Calculated properties

Crystal & System & Functional & Remark & ⁶⁷Zn C_Q [MHz] & EFG asymmetry parameter η \\
\hline
amorphous InGaZnO4 of low density (5.24 g/cm³) & Zn atom (bonded to 4 O; 2.06 Å from the defect) at an O vacancy (charge 0; the missing O was bonded to 1 Ga and 2 Zn; nearest metals Ga at 1.6 Å, Zn at 1.7 Å, Zn at 2.1 Å, Zn at 2.9 Å and Ga at 3.0 Å) & r2SCAN meta-GGA & such values missed their lab check; a learned potential made the glass; includes a lasting rearrangement of the glass & -20.6 & 0.56 \\